First-principles data

Crystal  Space group  Case  Method  Remark  Result  experimental value
Co-Ni compound Co₃Ni₅  #25  -  optB88-vdW  -  computed energy gap 0.00 eV  -
Fe₃Al (triiron aluminide)  #139  biaxially strained by -3% in the (001) plane  r²SCAN  -  total magnetic moment per atom 1.78 μB/atom  unstrained Fe3Al (Fm-3m): saturation moment per atom = 1.3 μB
Sr₂Cu₂MgO₂Se₂  #139  at p = 4 GPa  GGA-PBEsol  -  hole effective mass (harmonic mean over directions) 0.502 m_0  -
K2VI5Br  I4mm  -  HSE  -  total magnetic moment per atom 0.11 μB/atom  -
SnPbSSe  #6  -  vdW-DF-cx  -  hole effective mass (harmonic mean over directions) 0.376 m_0  -
Ba₂CrNbO₆ (barium chromium niobium oxide)  #225  -  WC  not the ground state  effective mass of electrons 0.55 m_0  -
Ni₂Se₃ (nickel selenide)  #166  -  PBEsol+DMFT  -  largest persistent d-electron local moment in the paramagnet 0.123 μ_B; highest instantaneous on-site magnetic moment of the d electrons 1.083 μ_B; effective mass enhancement 1.272  -
InGaSe2  P4/mmm  -  GGA-PBEsol  -  lowest q = 0 optical phonon frequency ν_opt (minus sign if imaginary) 50.52 cm-1  -
CrGe₂F₆  #2  -  DFT-LDA  -  largest on-site spin moment 3.431 μ_B  -
Ag-Au-In compound Ag₂AuIn₄  #12  -  PET-OMat-S (machine-learned potential)  -  V/N 24.2 Å3/atom  -
Na4Al3Ge  Pmm2  -  PET-OMAD-S (machine-learned potential)  -  V/N 22.5 Å3/atom  -
Ce-Re-In compound CeReIn₅  #123  -  r²SCAN  -  total magnetic moment per atom 0.15 μB/atom  -
C₂H₄N₄  #14  at p = 1 GPa  rVV10  -  lowest q = 0 optical phonon frequency ν_opt (minus sign if imaginary) 40.46 cm-1  -
Nb₂Rh₂TlSb (niobium rhodium thallium antimonide)  #122  -  HSE  -  computed energy gap 0.96 eV  -
CsAlS₂ (cesium aluminum sulfide)  #15  uniaxial strain ε = -1.5% along [010]  HLE17  doubtful  hole effective mass (harmonic mean over directions) 3.101 m_0  -
MnNiSn  F-43m  -  HSE  doubtful: it includes the strain energy of another functional's geometry  E_form -0.20 eV atom⁻¹  -
Mg-Au-Hg compound MgAu₅Hg₂  #139  -  HSE  -  computed energy gap 0.00 eV  -
InNbF₈ (indium niobium fluoride)  #38  -  rev-vdW-DF2  -  V/N 12.7 Å3/atom  -
alpha-cristobalite silica  -  -  r²SCAN  -  E_form -3.05 eV atom⁻¹  formation enthalpy = -909 kJ/mol (α-cristobalite, 298 K)
Zr₃Ru₃Si₂Ge  #190  -  GGA-PBEsol  -  E_form -0.95 eV atom⁻¹  -
C₁₆H₁₂O₂  #4  -  SevenNet-l3i5+D3(BJ) (machine-learned potential)  -  V/N 9.8 Å3/atom  -
Rb₂MgCl₂Br₂  #139  -  WC  -  computed energy gap 4.34 eV  -
SiS₂ (silicon disulfide)  #194  -  HSE06+D3(BJ)  doubtful: it includes the strain energy of another functional's geometry  total energy with respect to the I4/mcm structure 528.8 meV atom⁻¹  -
γ-TeO2  P212121  +2% uniaxial strain along [001]  HSE  -  distance from O to its farthest first-shell neighbor 2.073 Å; mean transverse strain ε_trans -0.379 %  -
Ga8Se5S3  P3m1  -  MACE-MPA-0+D3(BJ) (machine-learned potential)  -  elastic tensor component C44 12.32 GPa; Poisson's ratio (Voigt–Reuss–Hill average) 0.259  -
Mg2HgZnS4  Cm  +3% biaxial strain in the (010) plane  DFT-LDA  -  strong-absorption onset (α = 10 μm⁻¹) 2.601 eV; reflectance at 589 nm 21.85 %; refractive index at 589 nm 2.712; optical constant k at λ = 589 nm 0.320; refractive index at 193 nm 2.231; optical constant k at λ = 193 nm 1.580  -
Tl₂CdPbS₄ (thallium cadmium lead sulfide)  #121  -  GLLB-SC  -  hole effective mass (harmonic mean over directions) 0.635 m_0  -
Zn₃STe₂  #156  uniaxial strain ε = +0.5% along [11̄00]  SevenNet-0+D3(BJ) (machine-learned potential)  -  V/N 25.3 Å3/atom  -
Ru-Rh-Pt-Al compound RuRhPtAl  #216  -  WC  -  D(E) averaged from about 0.2 eV below to about 0.2 eV above EF 1.431 states/eV per atom; ⟨vF⟩ 2.129 10⁵ m/s  -
Lu-Zr-Ag compound Lu₄ZrAg₅  #123  -  r²SCAN  -  E_form -0.24 eV atom⁻¹  -
Y₈S₃ (yttrium sulfide)  #166  -  r²SCAN  -  D(E) averaged from about 0.4 eV below to about 0.4 eV above EF 0.999 states/eV per atom  -
Cu₂Si₃ (copper silicide)  #164  -  GGA-PBEsol  -  E_form 0.19 eV atom⁻¹  -